Computed values

Crystal & Symmetry & System & Theory & Remark & Result \\
\hline
gaseous BCl2(OPh) & - & name: dichloro(phenoxy)borane & binary-encounter-Bethe (BEB) theory on Hartree-Fock orbitals with an ωB97M-V threshold & not checked against measurements & electron-impact total ionization cross section (TICS) at 70 eV 20.3 Å²; electron-impact total ionization cross section (TICS) at 100 eV 19.9 Å²; electron-impact total ionization cross section (TICS) at 200 eV 15.9 Å²; electron-impact total ionization cross section (TICS) at 500 eV 9.39 Å²; electron-impact total ionization cross section (TICS) at 1000 eV 5.70 Å² \\
diamond cubic Si & Fd-3m & B on Si's site next to interstitial Si, charge 0, spin 1/2, about Cs symmetry, nucleus: Si with 1 B at 1.98 Å and 3 Si at 2.36 to 2.53 Å, part of the defect, 1.98 Å from the atom with the most spin & r²SCAN on HSE06 geometries & this charge is never the stable one & N↑ − N↓ in the atom's Voronoi cell 0.040 electrons \\